Simulation summary

Crystal; System; Method; Remark; Shortest Sc–Al bond length between adsorbate and surface [Å]; Shortest C–Sc bond length between adsorbate and surface [Å]; Shortest O–Al bond length between adsorbate and surface [Å]; Shortest C–Al bond length between adsorbate and surface [Å]; Shortest O–Sc bond length between adsorbate and surface [Å]; Longest intra-adsorbate C-C bond length [Å]
Sc(acac)3 adsorbed on Al/Sc-terminated Al3Sc(111) precovered with 3.4 C2H5 per nm²; 2.03 nm² cell, acac: acetylacetonate; rev-vdW-DF2; the layer rearranges into a higher form than its reference, and a lower one may exist; 3.06; 2.44; 1.87; 2.19; 2.23; 1.53